First-principles data

- S at the asymmetric 82° grain boundary (-1 3 -2)/(-1 0 1) in C54 TiSi2, lowest arrangement found, 4.97 solute atoms per nm², with a the shortest axis and c the longest: RPBE (remark: not checked against measurements; the solute changed the boundary's structure; counted from an added atom in the bulk, though it's lower there on a host's site; a lower structure may exist) segregation energy from an interstitial site in bulk TiSi2 (negative if bound) (mean per solute atom) -2.53 eV